ωB97M-V//ωB97X-D3(BJ) gives gaseous C3F3⁺ (cation of: trifluoropropargyl radical) a 2S+1 (ground state) of 1.
ωB97M-V//ωB97X-D3(BJ) predicts that gaseous CoCl(CO)3 has a multiplicity of the electronic ground state of 3.
ωB97M-V//ωB97X-D3(BJ) gives gaseous IrCl(OH)⁻ (anion of: chloro(hydroxo)iridium) a 2S+1 (ground state) of 3.
ωB97M-V//PBE0-D3(BJ) predicts that gaseous CdBr has a ground-state 2S+1 of 2.
ωB97M-V//ωB97X-D3(BJ) gives gaseous thd⁺ (rearranged, cation of: the neutral radical of the 2,2,6,6-tetramethyl-3,5-heptanedionato ligand) a 2S+1 (ground state) of 1.
ωB97M-V//ωB97X-D3(BJ) predicts that gaseous Nb(NMe2)⁺ (cation of: (dimethylamido)niobium) has a 2S+1 (ground state) of 4.
ωB97M-V//ωB97X-D3(BJ) predicts that gaseous RhCl2Br⁺ (cation of: bromodichlororhodium) (remark: a ground state's spin is unsure) has a 2S+1 (ground state) of 4.
ωB97M-V//ωB97X-D3(BJ) predicts that gaseous FeH(CO)3⁻ (anion of: tricarbonylhydridoiron) (remark: a ground state's spin is unsure) has a 2S+1 (ground state) of 3.
ωB97M-V//ωB97X-D3(BJ) gives gaseous Ti(NH2)2(NMe2)⁺ (cation of: diamido(dimethylamido)titanium) a 2S+1 (ground state) of 1.
ωB97M-V//ωB97X-D3(BJ) gives gaseous Ag(PMe3)⁻ (in loosely held pieces, anion of: (trimethylphosphine)silver) a 2S+1 (ground state) of 1.
ωB97M-V//ωB97X-D3(BJ) predicts that gaseous AlMe(tBu)⁻ (anion of: (tert-butyl)(methyl)aluminium) has a 2S+1 (ground state) of 1.
ωB97M-V//ωB97X-D3(BJ) gives gaseous NiO (name: nickel monoxide) a 2S+1 (ground state) of 3.